Simulation summary

[HISS] substitutional fluorine impurity (F_O) in low-density (5.53 g cm⁻³) amorphous InGaZnO4, O site originally coordinated by Ga (1.90 Å), two Zn (2.02 and 2.12 Å) and In (2.11 Å) (remark: a learned potential made the glass; not checked against measurements; one site in one model; it settled at another place or with other bonds): Fermi level, counted upwards from the conduction band minimum, at which the ion takes two electrons and parts into a neutral O vacancy and a distant ion (charge +1) = 0.11 eV
[HSE06 (relaxed in HSE06)] F on O's site in amorphous In-Ga-Zn oxide (In:Ga:Zn = 1:3:2), at an O site originally bonded to Ga at 1.82 Å, Ga at 1.88 Å, Zn at 1.94 Å (remark: a learned potential made the glass; not checked against measurements; one site in one model): Fermi level, counted upwards from the conduction band minimum, at which the ion takes two electrons and parts into a neutral O vacancy and a distant ion (charge +1) = 0.11 eV